Calculated properties

- orthorhombic BaLuCuSe₃ in Cmcm, #63: HSE average volume per atom 25 Å³/atom